Calculated properties

Compound  Symmetry  System  Method  Remark  Energy of formation [eV]
Rb2TeBr4I2  I4/m  neutral Te-on-I antisite, 36-atom cell, from the pure elements  DFT-LDA  doubtful: it includes the strain energy of another functional's geometry  2.31
orthorhombic Mo4Co3  Cmmm, No. 65  neutral Co antisite on the Mo site (14-fold site), 28-atom supercell, Co-rich conditions  r2SCAN+rVV10  -  0.08
tetragonal Cd5SSe4  I-4, No. 82  neutral Cd vacancy defect (next to 1 S and 3 Se), 30-atom supercell, elemental reference states  DFT (PBEsol)  doubtful  3.50
tetragonal YRh4NiGa2  P4/mmm, No. 123  neutral Y antisite on the Ga site (8-fold site), 32-atom supercell, elemental reference states  r2SCAN meta-GGA  -  1.09
tetragonal Sc9HfAl2  P4/mmm, No. 123  neutral Al self-interstitial, 24-atom supercell, elemental reference states  r2SCAN meta-GGA  -  1.69
orthorhombic Ru3PdAl4  Pmmm, No. 47  neutral Ru antisite on the Al site (next to 6 Al and 8 Ru), 32-atom supercell, elemental reference states  DFT (PBEsol)  -  2.57
WMoSiGe3  Amm2  neutral W-on-Mo antisite, 36-atom cell, from the pure elements  HSE06 hybrid DFT  doubtful: it includes the strain energy of another functional's geometry  0.66
La3Cu4P4O2  I4/mmm  neutral Cu-on-P antisite (4-fold site), 26-atom cell, from the pure elements  r2SCAN meta-GGA  -  2.03
tetragonal Ca2Zn3Ga4Sn  P-4m2, No. 115  neutral Ga vacancy defect (site 2 of 3), 30-atom supercell, elemental reference states  r2SCAN+SOC  -  1.29
Cs2SrMgBi2  P-4m2  neutral Cs vacancy, 24-atom cell, from the pure elements  DFT (PBEsol)  -  2.11
GeSi7C2  R3m  neutral C interstitial, 30-atom cell, from the pure elements  TM  doubtful: it includes the strain energy of another functional's geometry  1.80
orthorhombic Ta5Ti3C8  C222, No. 21  neutral Ti vacancy defect (site 2 of 2), 32-atom supercell, elemental reference states  DFT (PBEsol)  -  6.33